DFT results

asymmetric 46.4° grain boundary (12 -11 5)/(16 -3 -5) (Σ29) in fcc Ir by RPBE (remark: not checked against measurements) -> EGB 1.74 J/m2
Σ3 (55-4)/(-1-18)[1-10] asymmetric tilt grain boundary in fcc Cu by RPBE (remark: the same calculation in r2SCAN missed its lab check) -> EGB 0.552 J/m2
Σ3(22-1)/(001)[1-10] asymmetric tilt GB in bcc Mo by r2SCAN meta-GGA (remark: this method missed its lab check) -> EGB 1.408 J/m2, excess volume divided by interface area, δV 0.15 Å